DFT results

r²SCAN gives Pd₃GaAl₅ [P3m1, No. 156] a magnetic moment of 0.0 μB per atom. HSE predicts that Cs₂AgInP₂ [Ibam, No. 72] has a computed VBM–CBM gap of 1.7 eV.